Calculated properties

[PBE0@PBE] lonsdaleite (C), (101̄1) surface plane, film thickness: 8.7 Å, termination: H: EA = 0.42 eV
[r2SCAN+D3(BJ)] Mo₃S₃Se₇W₂ (space group Cm), two-dimensional structure, 2 monolayers (remark: doubtful): EA = 4.19 eV
[PBE0@PBE] Al3AsSb2 (space group Imm2), (010) surface, 12.7 Å film: EA = 3.77 eV
[DFT-LDA] wurtzite OZn (101̄0) surface (space group P6₃mc), 5.7 Å thick: EA = 4.96 eV [lab value: electron affinity 4.6 eV (single crystal, (10-10) face, sputtered and annealed, extrapolated to time zero after annealing, ARUPS)]
[GGA-PBE] O₂Ti-II (100) surface (space group Pbcn), 6.8 Å thick: EA = 5.25 eV [lab value: O2Ti (rutile, P42/mnm): electron affinity 4 eV (single crystal, vacuum-reduced n-type, derived using Au work function 4.9 eV, Au Schottky barrier height)]
[GGA-PBE] La₂SSe₂ (112̄0) surface (space group P6̄m2), 7.0 Å thick: EA = 2.72 eV
[r2SCAN+D3(BJ)] ordered GaTe₀.₅Se₀.₅, two-dimensional structure (remark: doubtful): EA = 3.59 eV
[HSE06@PBE] MgTe₃Zn₂ (112̄0) surface (space group P3m1), 4.4 Å thick: EA = 2.72 eV
[HSE] K2NiF4-type CdCl₄Cs₂ (100) surface, 13.4 Å thick: EA = 2.61 eV
[rev-vdW-DF2] BP (space group P6₃/mmc), two-dimensional structure, 2 monolayers: EA = 4.92 eV
[GGA-PBEsol] As₂Ga₃Sb (100) surface (space group I4̄m2), 8.2 Å thick: EA = 4.04 eV
[SCAN] LiGaGe-type LiSbZn (101̄0) surface, 15.5 Å thick: EA = 3.95 eV
[HSE] beta-N₄Si₃ (0001) surface, 7.3 Å thick: EA = 3.43 eV [lab value: N4Si3 (amorphous): electron affinity 2.1 eV]
[GGA-PBE] ordered PbS₀.₅Se₀.₅ (112̄0) surface (space group R3̄m), 8.5 Å thick: EA = 3.29 eV
[GGA-PBEsol] O₅Ta₂ (010) surface (space group Pmmn), 6.5 Å thick: EA = 3.79 eV [lab value: O5Ta2 (phase not stated): electron affinity 3.3 eV]
[HSE] BN (space group P6̄m2), two-dimensional structure, thickness 1 layer (remark: doubtful: differences from other cells or methods may come from unequal k-meshes, smearings or other settings): EA = 0.94 eV [lab value: BN (cubic, F-43m): electron affinity -0.3 eV]